Simulation summary

DFT-r2SCAN run on amorphous form of InGaZnO4, In atom (with a share of the trapped electrons; neighbours O at 2.07, 2.17 and 2.19 Å; nearest metal Ga at 2.66 Å; 1.62 Å from the defect) at an O vacancy (charge 0; the missing O was bonded to 1 In, 1 Ga and 1 Zn; nearest metals In at 1.6 Å, Ga at 1.7 Å, Zn at 2.2 Å, Zn at 3.0 Å and Ga at 3.6 Å) (remark: such values missed their lab check, which had only other elements; a learned potential made the glass) finished: ¹¹⁵In C_Q = 301 MHz, quadrupolar asymmetry parameter η_Q = 0.56